[hybrid DFT (HSE06)] monoclinic ordered Hf0.5Zr0.5O2 (Pc, monoclinic), defect pair of strontium on the hafnium site and yttrium on the zirconium site, ordered alloy (remark: the host may rearrange around Sr_Hf–Y_Zr(0)): total spin moment for q = 0 = 1 Bohr magnetons
[r2SCAN+rVV10 with HSE06 band edges] orthorhombic Ag2CdSnSe2S2 (Fmm2, orthorhombic), nitrogen on the selenium site, optimal growth conditions for forming the defect: formation energy with the Fermi level at midgap = 3.53 eV
[r2SCAN with HSE06 band edges] triclinic Ag2CuAsO4 (P1, triclinic), oxygen interstitial (remark: further charges may be stable): unpaired-electron count n_unp at a net charge of 0 = 0.00, unpaired-electron count n_unp at a net charge of -1 = 1
[hybrid DFT (HSE06)] tetragonal ordered Mg0.25Hg0.5Cd0.25Te (I-42m, tetragonal), promethium on the mercury site (remark: 4f levels left out): (+/0) thermodynamic transition level above the valence band edge = 1.11 eV, (+/0) thermodynamic transition level below the conduction band edge = 0.00 eV
[DFT (r2SCAN)] LaIr2Si2 (I4/mmm), (101) surface, ending in Si over Ir: directionally averaged tensile surface stress = 1.4 N/m
[r2SCAN+rVV10 with HSE06 band edges] monoclinic MgCd2Te3 (Cc, monoclinic), promethium on the cadmium site, Wyck. 4a, frac. coords. 0.0 0.25 0.5, most defect-favoring growth limit: formation energy with the Fermi level at midgap = 1.18 eV
[r2SCAN+U] monoclinic Mg5NiO6(10-1) surface (C2/m, monoclinic), Mg5NiO6 termination above Mg5NiO6: filled surface-state position with respect to the VB maximum = 0.23 eV, unoccupied surface-state position below the conduction band edge = 0.80 eV, directionally averaged tensile surface stress = 3.5 N/m
[r2SCAN+rVV10] tetragonal Ag2BeSnSe4 (I-4, tetragonal), Be–Sn antisite pair, charge: 0: close anti-site pair energy = 0.85 eV
[r2SCAN+rVV10 with HSE06 band edges] rhombohedral CdInPS (R3m, rhombohedral), cadmium vacancy: (-/2-) thermodynamic transition level above the valence band edge = 0.98 eV, (-/2-) thermodynamic transition level below the conduction band edge = 0.60 eV
[r2SCAN+rVV10] wurtzite CdS (P63mc), (21-30) surface, ending in CdS over CdS: directionally averaged tensile surface stress = 0.1 N/m
[DFT (r2SCAN)] monoclinic Ca7NbSi2N9(101) surface (P21/m, monoclinic), N termination above Ca, from the bulk band edges: ionization potential (IP) = 3.7 eV
[r2SCAN+rVV10 with HSE06 band edges] orthorhombic HgCd2SeS2 (Cmc21, orthorhombic), lithium on the mercury site (remark: further charges may be stable): unpaired-electron count n_unp at a net charge of 0 = 1, unpaired-electron count n_unp at a net charge of -1 = 0.00
[DFT (r2SCAN)] cubic TbCu4Ag(100) surface (F-43m, cubic), a half-occupied layer of Ag termination above 2 Cu: directionally averaged tensile surface stress = 0.8 N/m
[DFT (r2SCAN)] orthorhombic Ni3Ge2 (Pmma, orthorhombic), neutral nickel vacancy, in the nickel-rich limit, 2e position at fractional coordinates 0.25, 0, 0.33: E_f = 0.4 eV
[DFT (r2SCAN)] GdCu2Si2 (I4/mmm), (101) surface, ending in Cu over Si: vacuum work function = 4.8 eV
[r2SCAN+rVV10 with HSE06 band edges] CdAlAsSe (R3m), interstitial H: (+/-) thermodynamic transition level above the valence band edge = 1.28 eV, (+/-) thermodynamic transition level below the conduction band edge = 0.73 eV